DFT results

mono-Cl-terminated Ge(100)-(2×1) (one Cl bonded to each dimer atom), etch step (*Ge)GeCl3 → *GeCl + GeCl2(g) (GeCl2 leaving; once the site has reacted with 2 HCl), 1.28 nm² cell by HSE06-D3(BJ)//r2SCAN+rVV10 (remark: not checked against measurements; includes the strain of a crowded layer) → ΔE_rxn (to adsorbed products) 0.19 eV
4H-SiC(0001), with one OH on each top Si atom, reaction O-H* + Hf(NMe2)4 → O-Hf(NMe2)3* + HNMe2 (with further changes of bonds; Hf(NMe2)4 = tetrakis(dimethylamido)hafnium), 0.98 nm² cell by optB88-vdW//r2SCAN+rVV10 (remark: not checked against measurements; includes a surface proton's move; on the hexagonally stacked one of this polytype's two terraces) → overall reaction energy, separated reactants to separated products (annealed surface) -3.11 eV
*CH₃CH₂OH + *Cl → *CH₃CH₂O + *HCl on Ni(111) by r2SCAN+rVV10//rev-vdW-DF2 (remark: not checked against measurements) → ΔE of reaction with adsorbates at infinite separation 1.09 eV
the reaction SiHI3* → SiHI2* + I* on Si-terminated CoSi2(111) by rev-vdW-DF2 (remark: not checked against measurements) → ΔE of reaction with adsorbates at infinite separation -1.40 eV